We ran DFT-r2SCAN on TiMn2C (P4/nmm) and found that its unscreened plasma energy of free electrons is 3.99 eV, its least unscreened plasma energy over polarisations is 0.93 eV, its lowest plasmon is 12.54 eV, its sunlight absorbed by an opaque piece is 48 %, its daylight through a 10 nm film is 24 % and its width of hyperbolic range is 0.37 eV.
When CeCaNaBr6 (P-31c) is calculated with r2SCAN+U, the mean Bader charge (Na) is 0.90 e, the mean Bader charge (Ca) is 1.57 e, the mean Bader charge (Ce) is 2.00 e and the mean Bader charge (Br) is -0.74 e.
We ran DFT-r2SCAN on CaSeO4 (P21/c) and found that its formation energy is -1.8 eV per atom. When CaSeO4 (phase not stated) is measured, the formation enthalpy is -265.25 kcal/mol (298 K).
We ran DFT-r2SCAN on MgPtTaO6 (P42nm) and found that its formation energy is -2.0 eV per atom.
When WNbRbO6 (Imma) is calculated with r2SCAN shifted to the HSE06 gap, the refractive index at long wavelengths is 2.16, the electronic permittivity is 4.65, the refractive index at 589 nm is 2.25, the birefringence at long wavelengths is 0.049, the birefringence at 589 nm is 0.054 and the Abbe number is 17.
We ran r2SCAN+rVV10 on C14H12N2O3S (P-1) and found that its mean Bader basin volume (C) is 10.2 Å³, its mean Bader basin volume (H) is 6.0 Å³, its mean Bader basin volume (O) is 17.2 Å³, its mean Bader basin volume (N) is 13.0 Å³ and its mean Bader basin volume (S) is 5.8 Å³.
When Co6Sc12Si (Im-3) is calculated with DFT-r2SCAN, the plasma frequency is 1.31 eV, the rms Fermi velocity is 1.72 ×10⁵ m/s, the resistivity times mean free path is 52.5 ×10⁻¹⁶ Ω m² and the spin polarisation of current is 17 %.
We ran r2SCAN+rVV10 on C14H19NO4 (P-1) and found that its mean Bader charge (C) is 0.20 e, its mean Bader charge (H) is 0.05 e, its mean Bader charge (O) is -0.90 e and its mean Bader charge (N) is -0.14 e.